DFT results

formula; space group; theory; volume per atom [Å³ per atom]
tetragonal Li-Pt-Zn compound LiPt2Zn; P4/mmm; DFT-PBEsol; 13